Computed values

| compound | symmetry | system | functional | result | observed |
|---|---|---|---|---|---|
| FeCo5Ni2(100) slab | I4/mmm, No. 139 | 6.9 Å thin film | r2SCAN+rVV10 | total magnetic moment per atom 1.75 μB/atom | - |
| PtPdIn | C2/m, No. 12 | - | DFT-PBEsol | enthalpy of formation -0.47 eV atom⁻¹ | - |
| Pt5Cu4 | I4/mmm | - | DFT (LDA) | density of states N(E) averaged over approximately E_F ± 0.2 eV 0.949 states/eV per atom | - |
| ditantalum pentoxide (Ta2O5) | Cmmm, No. 65 | palladium at the tantalum position (PdTa), 1-in-8 replacement | DFT-HSE06 | computed largest gap near E_F 1.354 eV; computed energy separation between the highest filled and lowest empty states 0.741 eV; total spin magnetic moment of the cell 1 Bohr magnetons; maximum local spin moment 0.356 Bohr magnetons | undoped Ta2O5 (phase not stated): band gap = 4.0 eV (approximate) |
| HgZn3Te4(010) slab | Cm, No. 8 | 10.9 Å thin film | PBEsol+D3(BJ) | electron affinity (EA) 3.71 eV | - |
| Co6BSn2 | Fm-3m, No. 225 | - | DFT-r2SCAN | unit-cell parameter a 7.497 Å; density 9.486 g/cm3; mean nearest-neighbor separation 2.106 Å; average distance between Sn and its 12 nearest neighbours 2.652 Å | - |
| LaSeCl | Pnma, No. 62 | - | SevenNet-l3i5 (machine-learned potential) | cell volume per atom 25.6 Å3/atom | - |
| Ga2Al3N2P3 | P1 | Si substituting for Al (site 2 of 3), 1 in 9 | PET-MAD-S 1.6+D3(BJ) (machine-learned potential) | substitution energy E_sub 0.65 eV | - |